{"compound": "MnRh2Sc", "space_group": "P4/mmm", "method": "r2SCAN+SOC", "density of states within about 0.2 eV of the Fermi level [states/eV per atom]": 0.394, "largest spin moment on one atom [μB]": 3.914, "largest orbital moment on one atom, in size [μB]": 0.018}
{"compound": "GeHfRu", "space_group": "P-62m", "method": "r2SCAN+SOC", "density of states within about 0.2 eV of the Fermi level [states/eV per atom]": 0.378}
{"compound": "AlPZr3", "space_group": "Cmcm", "method": "optB86b-vdW", "density of states within about 0.2 eV of the Fermi level [states/eV per atom]": 0.761}
{"compound": "Ge3Ta5Ti", "space_group": "R3", "system": "(0001) biaxial strain, ε = +0.8%", "method": "DFT (PBEsol)", "density of states within about 0.2 eV of the Fermi level [states/eV per atom]": 0.468, "energy relative to the unstrained cell [meV/atom]": 1.033, "mean in-plane stress, positive in tension [GPa]": 1.266}
{"compound": "IrNiPd3", "space_group": "Cm", "method": "mBEEF", "density of states within about 0.2 eV of the Fermi level [states/eV per atom]": 1.232, "spin polarisation near the Fermi level [%]": -0.16, "largest spin moment on one atom [μB]": 0.952}
{"compound": "Ni2Co3Ru5", "space_group": "Amm2", "system": "Amm2 order with 40% unlike pairs", "method": "r2SCAN meta-GGA", "density of states within about 0.2 eV of the Fermi level [states/eV per atom]": 1.013, "spin polarisation near the Fermi level [%]": -21.48, "largest spin moment on one atom [μB]": 1.873}
{"compound": "hexagonal zirconium monoxide", "space_group": "P-62m", "system": "at p = 10 GPa", "method": "mBEEF", "density of states within about 0.2 eV of the Fermi level [states/eV per atom]": 0.026}
{"compound": "Co4FeRu", "space_group": "Pmmm", "method": "r2SCAN meta-GGA", "density of states within about 0.2 eV of the Fermi level [states/eV per atom]": 0.862, "spin polarisation near the Fermi level [%]": -32.39, "largest spin moment on one atom [μB]": 2.778}
{"compound": "Ag5In4Ni", "space_group": "C2/m", "method": "r2SCAN+rVV10", "density of states within about 0.2 eV of the Fermi level [states/eV per atom]": 0.410}
{"compound": "InOPZn", "space_group": "Pmc21", "system": "-1.5% [100] uniaxial strain", "method": "v2-sregTM", "density of states within about 0.2 eV of the Fermi level [states/eV per atom]": 0.065}
{"compound": "GeNiS3", "space_group": "P-31m", "system": "at the lattice parameters of SnGeS3", "method": "vdW-DF", "remark": "doubtful", "density of states within about 0.2 eV of the Fermi level [states/eV per atom]": 0.828}
{"compound": "CoGe3Lu", "space_group": "I4mm", "method": "r2SCAN meta-GGA", "density of states within about 0.2 eV of the Fermi level [states/eV per atom]": 0.273}
{"compound": "CoFeSi", "space_group": "P3m1", "system": "(11-20) biaxial strain, ε = +2%", "method": "PBEsol+SOC", "density of states within about 0.2 eV of the Fermi level [states/eV per atom]": 0.651, "largest spin moment on one atom [μB]": 2.635, "largest orbital moment on one atom, in size [μB]": 0.055}
{"compound": "Hf2S2Se4Ta", "space_group": "P3m1", "method": "r2SCAN+rVV10", "density of states within about 0.2 eV of the Fermi level [states/eV per atom]": 0.290}
{"compound": "InLa2O2", "space_group": "I4/mmm", "method": "DFT (PBEsol)", "density of states within about 0.2 eV of the Fermi level [states/eV per atom]": 0.970}
{"compound": "Sc2PtCu2", "space_group": "I4/mmm", "system": "-1.6% uniaxial strain along [110]", "method": "r2SCAN+SOC", "density of states within about 0.2 eV of the Fermi level [states/eV per atom]": 0.360}
{"compound": "Ag2SnSTe2", "space_group": "P3m1", "system": "on the lattice of In2SnSTe2", "method": "DFT (PBEsol)", "density of states within about 0.2 eV of the Fermi level [states/eV per atom]": 0.775}
{"compound": "Eu3Se2Sn2Te3", "space_group": "C2/m", "system": "at the lattice parameters of Cd3Sn2Se2Te3", "method": "r2SCAN meta-GGA", "density of states within about 0.2 eV of the Fermi level [states/eV per atom]": 0.885, "spin polarisation near the Fermi level [%]": 99.48, "largest spin moment on one atom [μB]": 6.525}
{"compound": "S3SnSr", "space_group": "Pm-3m", "method": "DFT (PBEsol)", "density of states within about 0.2 eV of the Fermi level [states/eV per atom]": 0.426}
{"compound": "O3ScSr", "space_group": "Pm-3m", "method": "DFT (PBEsol)", "density of states within about 0.2 eV of the Fermi level [states/eV per atom]": 0.956}
{"compound": "W2Ni", "space_group": "I4/mcm", "method": "DFT-LDA", "density of states within about 0.2 eV of the Fermi level [states/eV per atom]": 1.035}
{"compound": "Mn5Os", "space_group": "Amm2", "method": "optB86b-vdW", "density of states within about 0.2 eV of the Fermi level [states/eV per atom]": 1.238}
{"compound": "Ba3Ag3AuIn2", "space_group": "Cm", "system": "+1% biaxial strain in the (100) plane", "method": "DFT-LDA", "density of states within about 0.2 eV of the Fermi level [states/eV per atom]": 0.658}
{"compound": "Ge3Ni2PdPtSi", "space_group": "Pm", "system": "under uniaxial strain of -2.4% in the [001] direction, other dimensions fixed", "method": "DFT (PBEsol)", "density of states within about 0.2 eV of the Fermi level [states/eV per atom]": 0.296, "energy relative to the unstrained cell [meV/atom]": 6.127, "uniaxial stress, positive in tension [GPa]": -5.792}